DFT results

We ran r2SCAN on a Zn atom (bonded to 4 O; 3.93 Å from the defect) at interstitial H (charge -1; as H on metal; nearest metals Zn at 1.7 Å, In at 2.0 Å, Zn at 2.7 Å, In at 2.8 Å and Zn at 2.9 Å) in amorphous In-Zn oxide (In:Zn = 1:2) (remark: not checked against measurements; a learned potential made the glass; usually not the lowest form at this charge; includes a lasting rearrangement of the glass; without the cell's charged background, about 0.2 eV higher per unit of positive charge; with the core hole its sign may differ) and found that its Zn 1s binding energy shift in the initial-state approximation, relative to the Zn mean in the pristine film is -0.19 eV and its initial-state zinc 1s core-electron binding energy minus that of the same atom without the defect is 0.01 eV.

When a Zn atom (with a share of the trapped electrons; neighbours O at 1.92, 1.95 and 2.29 Å; nearest metal Zn at 2.43 Å; 2.55 Å from the defect) at interstitial H (charge -1; as a hydroxyl; nearest metals Zn at 2.4 Å, Zn at 2.4 Å, Zn at 2.5 Å, Zn at 2.6 Å and Zn at 2.6 Å) in amorphous ternary oxide containing indium and zinc in a mole ratio of 1 to 5 is calculated with r2SCAN (remark: not checked against measurements; a learned potential made the glass; it may ionize in a larger cell; metals trap two of the electrons, and in HSE06 such forms are almost never as stable as charge +1; includes a lasting rearrangement of the glass; without the cell's charged background, about 0.2 eV higher per unit of positive charge; with the core hole its sign may differ), the Zn 1s binding energy shift in the initial-state approximation, relative to the Zn mean in the pristine film is 0.74 eV and the initial-state zinc 1s core-electron binding energy minus that of the same atom without the defect is 0.86 eV.

When a Zn atom (neighbours O at 2.11, 2.14, 2.15, 2.23 and 2.26 Å; H at 1.80 Å; nearest metal Zn at 3.10 Å; 1.8 Å from the defect) at an O vacancy holding one H (charge -1; as H on metal; the missing O was bonded to 2 In, 1 Ga and 1 Zn; nearest metals Zn at 2.0 Å, Ga at 2.1 Å, In at 2.3 Å, In at 2.5 Å and In at 3.2 Å) in amorphous indium gallium zinc oxide with an atomic ratio of In:Ga:Zn = 3:1:1 is calculated with r2SCAN (remark: not checked against measurements; a learned potential made the glass; it may ionize in a larger cell; metals trap two of the electrons, and in HSE06 such forms are almost never as stable as charge +1; without the cell's charged background, about 0.2 eV higher per unit of positive charge; with the core hole its sign may differ), the Zn 1s binding energy shift in the initial-state approximation, relative to the Zn mean in the pristine film is 0.13 eV and the initial-state zinc 1s core-electron binding energy minus that of the same atom without the defect is 0.08 eV.

When a Zn atom (bonded to 3 O and 1 H; to 4 O without the defect; 1.71 Å from the defect) at an O vacancy holding one H (charge +1; as H on metal; the missing O was bonded to 2 Ga and 1 Zn; nearest metals Ga at 1.7 Å, Zn at 1.8 Å, Ga at 3.0 Å, Zn at 3.3 Å and Ga at 3.5 Å) in amorphous ternary oxide containing gallium and zinc in a mole ratio of 2 to 1 is calculated with r2SCAN (remark: not checked against measurements; a learned potential made the glass; without the cell's charged background, about 0.2 eV higher per unit of positive charge; with the core hole its sign may differ), the Zn 1s binding energy shift in the initial-state approximation, relative to the Zn mean in the pristine film is 0.27 eV and the initial-state zinc 1s core-electron binding energy minus that of the same atom without the defect is 0.73 eV.

We ran r2SCAN on a Zn atom (bonded to 4 O; 3.47 Å from the defect) at an O vacancy with one H 4.2 Å away (charge +1; as H on metal; the missing O was bonded to 3 In and 1 Zn; the metals nearest to the vacant site are In at 2.0 Å, In at 2.3 Å, In at 2.5 Å, Zn at 2.6 Å and Zn at 2.6 Å) in amorphous In-Zn oxide (In:Zn = 1:1) (remark: not checked against measurements; a learned potential made the glass; without the cell's charged background, about 0.2 eV higher per unit of positive charge; with the core hole its sign may differ) and found that its Zn 1s binding energy shift in the initial-state approximation, relative to the Zn mean in the pristine film is 0.28 eV and its initial-state zinc 1s core-electron binding energy minus that of the same atom without the defect is 0.06 eV.

When a Zn atom (neighbours O at 1.87, 1.93 and 1.96 Å; nearest metal Zn at 2.72 Å; 2.69 Å from the defect) at an O vacancy (charge +2; the missing O was bonded to 4 Zn; nearest metals Zn at 2.1 Å, Zn at 2.6 Å, Zn at 2.7 Å, Zn at 2.8 Å and Zn at 3.4 Å) in amorphous ternary oxide containing gallium and zinc in a mole ratio of 1 to 5 is calculated with r2SCAN (remark: not checked against measurements; a learned potential made the glass; without the cell's charged background, about 0.2 eV higher per unit of positive charge; with the core hole its sign may differ), the Zn 1s binding energy shift in the initial-state approximation, relative to the Zn mean in the pristine film is 0.97 eV and the initial-state zinc 1s core-electron binding energy minus that of the same atom without the defect is 0.82 eV.

When a Zn atom (bonded to 4 O; 3.50 Å from the defect) at interstitial H (charge -1; as a hydroxyl; nearest metals Ga at 2.5 Å, In at 2.7 Å, In at 3.0 Å, Ga at 3.1 Å and Zn at 3.1 Å) in amorphous In-Ga-Zn oxide (In:Ga:Zn = 1:2:1) is calculated with r2SCAN (remark: not checked against measurements; a learned potential made the glass; it may ionize in a larger cell; metals trap two of the electrons, and in HSE06 such forms are almost never as stable as charge +1; without the cell's charged background, about 0.2 eV higher per unit of positive charge; with the core hole its sign may differ), the Zn 1s binding energy shift in the initial-state approximation, relative to the Zn mean in the pristine film is 0.01 eV and the initial-state zinc 1s core-electron binding energy minus that of the same atom without the defect is 0.01 eV.

When a Zn atom (neighbours O at 1.94, 1.96 and 2.00 Å; H at 1.62 Å; nearest metal Zn at 3.11 Å; 1.62 Å from the defect) at interstitial H (charge -1; as H on metal; nearest metals Zn at 1.6 Å, Zn at 1.9 Å, In at 2.2 Å, Zn at 3.0 Å and Zn at 3.1 Å) in amorphous In-Zn oxide (In:Zn = 1:3) is calculated with r2SCAN (remark: not checked against measurements; a learned potential made the glass; usually not the lowest form at this charge; without the cell's charged background, about 0.2 eV higher per unit of positive charge; with the core hole its sign may differ), the Zn 1s binding energy shift in the initial-state approximation, relative to the Zn mean in the pristine film is 0.36 eV and the initial-state zinc 1s core-electron binding energy minus that of the same atom without the defect is 0.52 eV.